| Formula | Symmetry | Method | Remark | Formation energy referenced to the I4/mmm phases of NiCu2Si and PdCu2Si [meV atom⁻¹] |
|---|---|---|---|---|
| orthorhombic nickel palladium copper silicide NiPdCu4Si2 | Cmmm | SOGGA | doubtful: it includes the strain energy of another functional's geometry | 15.46 |